Computed values

I in place of one Si atom 4.4 Å below the Si-terminated tetragonal MoSi2(112) surface
functional: rev-vdW-DF2
remark: this method missed its lab check on pure metals
reaction energy for substituting I for Si, consuming HI(g) and yielding ½ H2(g) and Si(s): 3.58 eV

tetragonal (P42/nmc) Hf0.5Zr0.5O2 with uncompensated O vacancies on 3.12% of the O sites, clamped to the polar phase's (111) plane at +2% biaxial strain, in its own lowest orientation, one quasi-random Hf16Zr16O62 cell
functional: GGA-PBEsol
remark: not checked against measurements; the tetragonal cell is distorted, and is tetragonal only on average; the atoms moved further after the cell was relaxed, which leaves some stress
average high-frequency dielectric constant ε∞: 5.82

polar o-ZrO2 with 3.12% of the cations replaced by Sn, stress-free, one quasi-random Zr31SnO64 cell, single domain, axis 1 the long one and 3 along the polarization as counted from fluorite
functional: DFT-LDA
remark: not checked against measurements
elastic constant C44: 87 GPa
elastic constant C55: 91 GPa
elastic constant C66: 130 GPa

Hf grown pseudomorphically on V(100)
functional: RPBE
remark: the same calculation in r2SCAN+rVV10 missed its lab check on wetting; the slab's magnetism may be an artefact
energy per atom to add ML 1, referenced to strain-free bulk metal (negative if wetting): -0.23 eV
formation energy per atom of monolayer 2 relative to the unstrained bulk metal: 0.31 eV
formation energy per atom of monolayer 3 relative to the unstrained bulk metal: 0.00 eV
formation energy of the first monolayer per unit area, from the bulk metal and the bare substrate: -0.41 J/m^2
adsorption energy per atom of the first monolayer, free-atom reference (positive = exothermic): 6.13 eV
energy per atom to bury the first monolayer beneath the top substrate layer: 0.92 eV

4H-SiC (P63mc) with P on 6.25% of the Si sites (3.0×10²¹ cm⁻³), periodic array of neutral dopants, site beside 4 C (quasi-cubic), at the undoped r2SCAN lattice, site symmetry 3m, no spin-orbit coupling
functional: HSE06 on r2SCAN geometries
remark: not checked against measurements
theoretical intrinsic band gap of the host material: 3.137 eV

CH3CHC* on mixed Ru/Si-terminated RuSi(110) (CsCl structure)
functional: r2SCAN+rVV10//rev-vdW-DF2
remark: the same calculation in rev-vdW-DF2 missed its lab check
formation energy ΔEf with respect to gaseous CH4 and H2: 2.98 eV

a free-standing (100) film of 16 cation layers cut from tetragonal (P42/nmc) ZrO2, indexed on a 3.6 × 3.6 × 5.2 Å cell, bare
functional: LDA on r2SCAN+rVV10 geometries
remark: not checked against measurements
γ_surf (mean of both faces): 1.53 J/m^2
energy difference E − Em (m: bulk monoclinic P21/c phase): 278.5 meV per cation
energy of the parent bulk crystal relative to the bulk monoclinic (P21/c) phase: 54.7 meV per cation
absolute vacuum-level difference between the two surfaces: 0.00 eV

gaseous SnCl3(NC4H8), name: trichloro(pyrrolidino)tin
functional: ωB97M-V without VV10//ωB97X-D3(BJ)
total dipole moment: 3.15 D

gaseous i-C3F7OCH3, name: heptafluoroisopropyl methyl ether
functional: binary-encounter-Bethe (BEB) theory on Hartree-Fock orbitals with an ωB97M-V threshold
remark: not checked against measurements
total cross section for ionization by electron impact at 12 eV: 0.0129 Å²
total cross section for ionization by electron impact at 15 eV: 0.214 Å²
total cross section for ionization by electron impact at 20 eV: 1.15 Å²
total cross section for ionization by electron impact at 30 eV: 5.09 Å²
total cross section for ionization by electron impact at 50 eV: 10.2 Å²
total cross section for ionization by electron impact at 70 eV: 12.6 Å²

isolated neutral C–Ti diatomic system, lowest electronic state found, head-on collision, by centre-of-mass energy
functional: scalar-relativistic ωB97M-V
remark: not checked against measurements
distance of closest approach r0 at E = 1000 eV: 0.3262 angstrom
distance of closest approach r0 at E = 3000 eV: 0.1984 angstrom

(Gd, Ta):HfO2, antipolar orthorhombic Pbca, Gd/(all cations) = 3.12%, Ta/(all cations) = 3.12%, stress-free, one quasi-random Hf30GdTaO64 cell
functional: r2SCAN+rVV10
average effective coordination number of Gd: 6.9
mean interatomic distance from Gd to its bonded neighbors: 2.287 angstrom
average effective coordination number of Hf: 6.8
mean interatomic distance from Hf to its bonded neighbors: 2.134 angstrom
average effective coordination number of Ta: 6.7
mean interatomic distance from Ta to its bonded neighbors: 2.050 angstrom

sublimation Zn2(C10H12NO)2(Et)2(s) → Zn2(C10H12NO)2(Et)2(g) (C10H12NO has SMILES CC(C)N=c1cccccc1[O-]), molecular crystal, space group P-1, 1 formula unit per primitive cell
functional: rev-vdW-DF2
remark: this method missed its lab check on differences between like compounds; this functional's sublimation energies depend on the pseudopotentials
static energy of sublimation ΔE_sub, phonons and molecular vibrations excluded: 176.6 kJ mol⁻¹
molar enthalpy of sublimation at T = 298 K, taken as the electronic sublimation energy minus 2RT: 171.6 kJ mol⁻¹
intermolecular cohesive energy (molecules fixed in their crystal conformation): 191.2 kJ mol⁻¹
conformational energy change from the in-crystal to the relaxed gas-phase geometry: -14.6 kJ mol⁻¹